DFT results

Task: estimate the DD-RSH-CAM result for S on the C site in boron carbide in #8 (on the 2a site with 6 B neighbours at a mean 1.74 Å).
Answer: transition level above valence band (+2/0) 1.89 eV and transition level below conduction band (+2/0) 2.13 eV

Task: estimate the DD-r²SCAN result for an interstitial Rh atom in m-hafnium oxide (net spin 1 μB at charge 0 and 0 μB at charge -1) (remark: one charge is never the lowest (negative U)).
Answer: transition level above valence band (0/-1) 4.66 eV and transition level below conduction band (0/-1) 1.92 eV

Task: estimate the r²SCAN+rVV10 result for a vacancy of S beside a vacancy of S across the layer in free-standing monolayer SnS (puckered) (remark: such values missed their lab check).
Answer: transition level above valence band (+1/0) 0.56 eV, transition level below conduction band (+1/0) 1.31 eV, transition level relative to the vacuum level (+1/0) -4.40 eV, transition level above valence band (0/-1) 1.44 eV, transition level below conduction band (0/-1) 0.43 eV and transition level relative to the vacuum level (0/-1) -3.51 eV

Task: estimate the DD-PBE0 on r²SCAN geometries result for an extra Al atom in amorphous GeO2 (mean over cells' lowest sites) (remark: not checked against measurements; a learned potential made the glass).
Answer: transition level above valence band (+3/+1) 3.30 eV

Task: estimate the DFT-r2SCAN result for a vacancy of O next to interstitial H in alpha-Al2O3 in R-3c (in its lowest form at each charge) (remark: not checked against measurements).
Answer: transition level above valence band (-1/-3) 7.02 eV, pressure coefficient of the transition level's height above the valence band (-1/-3) 35 meV/GPa and pressure coefficient of the transition level's depth below the conduction band (-1/-3) 14 meV/GPa

Q: What does r²SCAN+rVV10 give for Nb substitutional at the Mo site of freestanding single-layer 2H-MoS2 (remark: such values missed their lab check)?
A: The transition level above valence band (+1/0) is -0.29 eV, the transition level below conduction band (+1/0) is 2.06 eV, the transition level relative to the vacuum level (+1/0) is -6.45 eV, the transition level above valence band (0/-1) is 0.54 eV, the transition level below conduction band (0/-1) is 1.23 eV and the transition level relative to the vacuum level (0/-1) is -5.62 eV.

Task: estimate the DFT-HSE06 result for F on the O site in ceria (CeO2) in #225 (remark: r2SCAN misplaces the host's 4f levels; the host's gap may be too narrow; this method missed its lab check).
Answer: transition level above valence band (+1/0) 2.99 eV and transition level below conduction band (+1/0) 0.64 eV

Q: What does DFT-HSE06 give for a complex of C on the N site and Si on the Al site in wurtzite aluminum nitride in #186 (in its lowest form at each charge) (remark: not checked against measurements)?
A: The transition level above valence band (+1/0) is 0.94 eV, the pressure coefficient of the transition level's height above the valence band (+1/0) is -2 meV/GPa and the pressure coefficient of the transition level's depth below the conduction band (+1/0) is 46 meV/GPa.